Computed values

[DFT (PBEsol)] lutetium orthovanadate (LuVO4) in C2/c, no. 15, Lu-site Ru, site fraction 1/4 (remark: doubtful: differences from other cells or methods may come from unequal k-meshes, smearings or other settings): largest single-site spin moment (m_max) = 0.651 Bohr magnetons
[r2SCAN meta-GGA] Al3In2PdY3 in P31m, no. 157, neutral B at an interstitial site, 27-atom cell, μ_i = μ_i(pure element): defect formation enthalpy ΔH_f = 1.49 eV
[DFT (PBEsol)] La4Br5Cl in C2/m: bulk elastic modulus = 27 GPa
[DFT (PBEsol)] Hf7NbRh2Zn2 in P4mm, middle pair: electronic DOS in a window of about ±0.4 eV centered on the Fermi energy = 0.660 states/eV per atom
[r2SCAN meta-GGA] WC-type tantalum mononitride, Ta-site vanadium, site fraction 1/18: lattice parameter along the a axis = 2.928 Å, c-axis length = 2.872 Å, average bond length at the dopant site (6 nearest neighbors) = 2.201 Å, relative change in volume per atom = -0.989 %
[HSE06 hybrid DFT] In3AsS3(010) surface in Cm, no. 8, film 10.1 angstroms in thickness: E_vac − E_CBM = 4.27 eV
[HSE06+D3(BJ)] SnWS2Te2 in P1, no. 1, S-site Se (site 1 of 4), site fraction 1/8: energy of substitution = 0.43 eV
[optB86b-vdW] MoWSSe3 in P2_1/m, no. 11: computed band gap E_g = 0.92 eV
[r2SCAN+rVV10] Cu2SrO3 in Cmmm, no. 65, Cu-site Ca, site fraction 1/12: electronic DOS in a window of about ±0.4 eV centered on the Fermi energy = 0.301 states/eV per atom
[HSE06 hybrid DFT] GeSc2Te4(100) surface in I-4m2, no. 119, film 5.9 angstroms in thickness: E_vac − E_CBM = 3.84 eV
[r2SCAN meta-GGA] Y4ZnAl, (101) film, about 10 Å thick: computed band gap E_g = 0.00 eV
[r2SCAN meta-GGA] AgCu3 in P4/nmm, (100) surface, 4.1 Å film: mean nearest-neighbour (NN) spacing = 2.507 Å, extent of the slab's atomic coordinates along the surface normal = 2.993 Å, shortest interatomic distance = 2.420 Å
[DFT (PBEsol)] Ga2In2PAs3 in Cmm2, no. 35, In-site Al, site fraction 1/8: computed largest energy gap near the Fermi level = 0.208 eV, computed occupied-unoccupied gap = 0.208 eV
[HISS] Sr2AsCl(11-20) surface in R-3m, no. 166, film 11.1 angstroms in thickness: computed band gap E_g = 1.47 eV
[r2SCAN meta-GGA] manganese(II) selenide (MnSe) in P6_3mc, no. 186, (10-10) face, film 10.8 angstroms in thickness (remark: not the ground state): ionization energy = 4.81 eV
[DFT-LDA] RhNaSe2(11-20) surface in R-3m, no. 166, film 3.8 angstroms in thickness: WF = 4.39 eV
[HSE06 hybrid DFT] WFr2OCl5 in I4mm, no. 107, O-site F, site fraction 1/4: electronic DOS in a window of about ±0.4 eV centered on the Fermi energy = 0.280 states/eV per atom
[DFT (PBEsol)] SrMg2PtGa, (100) film, about 9 Å thick, with Si for the outermost Ga (remark: doubtful): electronic DOS in a window of about ±0.2 eV centered on the Fermi energy = 0.621 states/eV per atom
[DFT (PBEsol)] HgRbCsTe in F-43m, no. 216, Te-site Se, site fraction 1/8: energy of substitution = -0.06 eV
[rev-vdW-DF2] NbS2H in R3m, no. 160, freestanding sheet, 4-layer stack: computed E_g (direct) = 1.919 eV
[PET-OMat-S (machine-learned potential)] GaFe5Ge2 in I4/mmm, no. 139, neutral Ge-on-Ga antisite, 32-atom cell, μ_i = μ_i(pure element): defect formation enthalpy ΔH_f = 0.03 eV
[r2SCAN+rVV10] hexagonal cesium vanadium trichloride(11-20) surface in P6_3/mmc, no. 194, film 10.8 angstroms in thickness (remark: not the ground state): E_vac − E_CBM = 2.48 eV
[HISS] NiCeAs in P-6m2, no. 187: electronic DOS in a window of about ±0.4 eV centered on the Fermi energy = 0.172 states/eV per atom, spin polarization around the Fermi energy = 31.57 %, largest single-site spin moment (m_max) = 0.993 Bohr magnetons
[r2SCAN+D3(BJ)] Pt4ZrS5Se5 in Cm, no. 8, freestanding sheet, 1L: cleavage energy = 0.39 J/m^2
[MACE-MPA-0 (machine-learned potential)] GaLa3O6 in Cmc2_1, no. 36, O-site H (site 1 of 4), site fraction 1/24: energy of substitution = 4.20 eV
[r2SCAN meta-GGA] Al3In3P4Sb2 in P1, no. 1: lattice parameter along the a axis = 4.158 Å, lattice constant b = 6.850 Å, c-axis length = 11.04 Å
[SevenNet-l3i5 (machine-learned potential)] Cu5Pd2Rh in I4/mmm, no. 139, neutral Rh-on-Pd antisite, 32-atom cell, μ_i = μ_i(pure element): defect formation enthalpy ΔH_f = 0.61 eV
[r2SCAN+SOC] AlPt2ScCa(100) surface in I-4m2, no. 119, film 6.2 angstroms in thickness: electronic DOS in a window of about ±0.2 eV centered on the Fermi energy = 0.510 states/eV per atom
[r2SCAN meta-GGA] AuV(010) surface in P2_1/m, no. 11, film 8.2 angstroms in thickness: electronic DOS in a window of about ±0.2 eV centered on the Fermi energy = 0.707 states/eV per atom
[r2SCAN+rVV10] Sn3Ge2Se10 in P-3m1, no. 164, neutral Ge-on-Se antisite (site 5 of 5), 45-atom simulation cell (remark: doubtful: it relaxed to a cell whose proportions differ from the given one's by over 8%): electronic DOS in a window of about ±0.4 eV centered on the Fermi energy = 0.219 states/eV per atom
[M06-SX] Ag2BeSiSe4 in I-4, no. 82: computed largest energy gap near the Fermi level = 2.693 eV, computed occupied-unoccupied gap = 2.693 eV
[r2SCAN meta-GGA] rhombohedral double perovskite TaBiBa2O6, O-site C, site fraction 1/18: net spin magnetic moment per cell = 2 Bohr magnetons, largest single-site spin moment (m_max) = 1.298 Bohr magnetons